Formula & Symmetry & Case & measured & Functional & Remark & Result \\
\hline
ordered Sc$_{0.5}$In$_{0.25}$Al$_{0.25}$N & R$\bar{3}$m, rhombohedral & (11$\bar{2}$0) facet, t$_{film}$ = 4.7 Å & - & PBE0 & - & calculated E$_g$^dir 1.973 eV \\
Ta$_3$N$_5$ & - & (001) film, thickness t ≈ 10 Å & - & PBE & - & calculated E$_g$^dir 1.397 eV \\
MgGeO$_3$ & R32, rhombohedral & - & MgGeO3 (phase not stated): formation enthalpy -1208.3 kJ/mol (298 K) & PBEsol & - & formation energy from the elements -2.21 eV/atom \\
Li2ClBr & R-3m & neutral Li vacancy, 28-atom cell, from the pure elements & - & PBE & - & formation energy E$_f$ 3.92 eV \\
YInAl$_2$O$_6$ & R3, rhombohedral & - & - & PBEsol & - & density 5.385 g/cm³; avg. NN distance r$_{NN}$ 1.981 Å; In–neighbour distance averaged over the 6 closest atoms 2.176 Å; Y–neighbour distance averaged over the 6 closest atoms 2.271 Å \\
ordered Hg$_{0.5}$Zn$_{0.5}$Te & P3m1, trigonal & - & - & PBE & - & cell parameter a 4.536 Å; cell length c 22.33 Å \\
wurtzite CdTe & P6$_3$mc, hexagonal & (11$\bar{2}$0) facet, t$_{film}$ = 4.7 Å & - & PBE & - & avg. NN distance r$_{NN}$ 2.785 Å; z$_{max}$ − z$_{min}$ of the slab's atomic positions 2.813 Å; minimum nearest-neighbour distance 2.785 Å \\
LiSbO2 & P4mm & sheet, 2 layers & - & PBE0@PBE & - & calculated bandgap 3.37 eV \\
NaBiS$_2$ & R$\bar{3}$m, rhombohedral & (11$\bar{2}$0) facet, t$_{film}$ = 8.0 Å & - & r2SCAN+D3(BJ) & doubtful: it includes the strain energy of another functional's geometry & surface formation energy 0.58 J/m^2 \\
AgCuIn$_2$S$_4$ & I$\bar{4}$, tetragonal & (100) facet, t$_{film}$ = 5.6 Å & - & PBE+D3(BJ) & - & electron affinity χ 4.12 eV \\
AlGaS$_3$ & R3c, rhombohedral & - & - & PBE & - & volume per atom 18.1 Å^3/atom \\
ZrV$_2$O$_6$H$_2$ & P$\bar{3}$m1, trigonal & sheet, 2-layer stack & - & LAK & - & electron affinity χ 4.95 eV \\
rutile-type ZrO$_2$ & P4$_2$/mnm, tetragonal & (001) facet, t$_{film}$ = 8.1 Å & ZrO2 (phase not stated): electron affinity 2.5 eV & r2SCAN & - & electron affinity χ 1.87 eV \\
half-Heusler ScPdSb & F-43m & (110) surface, 11.1 Å film & - & SevenNet-0 (machine-learned potential) & - & surface formation energy 0.94 J/m^2 \\
CsKNO$_8$I & I$\bar{4}$m2, tetragonal & - & - & MACE-MPA-0 (machine-learned potential) & - & formation energy from the elements -0.68 eV/atom \\
AlNbO$_4$ & Pnc2, orthorhombic & (010) facet, t$_{film}$ = 9.2 Å & - & HSEsol & - & calculated bandgap 4.30 eV \\